DFT results

[PBEsol] SnO2 in P3221, #154: lowest zone-center optical phonon frequency (negative if imaginary) = 96.21 cm-1
[PET-OMat-S (machine-learned potential)] Co2RuSi in Fm-3m, #225: lowest zone-center optical phonon frequency (negative if imaginary) = 163.1 cm-1
[AM05] Au3Cd in Pm-3m, #221, at p = 3 GPa: lowest zone-center optical phonon frequency (negative if imaginary) = 81.59 cm-1
[PBE] Sc2CS in R3m: lowest zone-center optical phonon frequency (negative if imaginary) = 47.74 cm-1
[MACE-MPA-0 (machine-learned potential)] CsYO2 in P4mm, #99: lowest zone-center optical phonon frequency (negative if imaginary) = -55.42 cm-1
[PET-OMat-S (machine-learned potential)] LiCl in P63mc, #186: lowest zone-center optical phonon frequency (negative if imaginary) = 75.45 cm-1
[PBEsol] NbGa3 in I4/mmm, #139: lowest zone-center optical phonon frequency (negative if imaginary) = 90.30 cm-1
[rSCAN] PtS2, sheet, +2.4% biaxial strain in its plane: lowest zone-center optical phonon frequency (negative if imaginary) = 291.3 cm-1
[PET-MAD-S 1.6+D3(BJ) (machine-learned potential)] BiGaSe2Te in R3m, #160: lowest zone-center optical phonon frequency (negative if imaginary) = -36.91 cm-1
[r2SCAN] PtHg2 in P4/mmm, #123, ε = +3% along [110], all other strain components zero: lowest zone-center optical phonon frequency (negative if imaginary) = 49.73 cm-1
[PET-OMat-S (machine-learned potential)] Zn2TeS in P-4m2, #115: lowest zone-center optical phonon frequency (negative if imaginary) = 63.19 cm-1
[EAM (force field)] AgAl in P-6m2, +2.4% biaxial strain in the (0001) plane, other dimensions held (remark: doubtful: it relaxed to a cell whose proportions differ from the given one's by over 8%): lowest zone-center optical phonon frequency (negative if imaginary) = 56.64 cm-1
[SevenNet-0+D3(BJ) (machine-learned potential)] HfGeO4 in I-4m2, #119, at p = 6 GPa: lowest zone-center optical phonon frequency (negative if imaginary) = 133.3 cm-1
[PBE] MoReS4, sheet, +0.8% in-plane biaxial strain: lowest zone-center optical phonon frequency (negative if imaginary) = 111.4 cm-1
[PBEsol] spinel CdAl2O4: lowest zone-center optical phonon frequency (negative if imaginary) = 137.0 cm-1, average high-frequency dielectric constant = 3.750, long-wavelength refractive index n_∞ averaged over polarisation directions = 1.936, extraordinary minus ordinary refractive index = 0.000
[PET-OMat-S (machine-learned potential)] ZnCr2O4 in I41/amd, #141 (remark: doubtful): lowest zone-center optical phonon frequency (negative if imaginary) = 176.8 cm-1
[PET-OMat-S (machine-learned potential)] CdPb2Te3 in C2: lowest zone-center optical phonon frequency (negative if imaginary) = 29.54 cm-1
[PET-OMat-S (machine-learned potential)] 2H-SiC, (0001) biaxial strain, ε = -0.75%: lowest zone-center optical phonon frequency (negative if imaginary) = 256.5 cm-1
[GFN1-xTB (tight binding)] In2AsP in P-4m2, +2% uniaxial strain along [001], other dimensions held: lowest zone-center optical phonon frequency (negative if imaginary) = 40.61 cm-1
[MACE-MPA-0 (machine-learned potential)] AgCu3O8 in Amm2, #38 (remark: doubtful: it relaxed to a cell whose proportions differ from the given one's by over 8%): lowest zone-center optical phonon frequency (negative if imaginary) = -353.1 cm-1
[r2SCAN+D3(BJ)] Au5HCl4 in I4/mmm, #139, same cell size and shape as Au5HBr4: lowest zone-center optical phonon frequency (negative if imaginary) = -495.5 cm-1
[PBE] Cd4S3Se in P3m1, #156: lowest zone-center optical phonon frequency (negative if imaginary) = 29.53 cm-1
[rigid-ion Morse (force field)] TiSiO4 in P2, #3, -3% axial strain in the [001] direction: lowest zone-center optical phonon frequency (negative if imaginary) = 31.52 cm-1
[PBE] Al2S3 in R-3c, #167: lowest zone-center optical phonon frequency (negative if imaginary) = 163.1 cm-1, average high-frequency dielectric constant = 7.216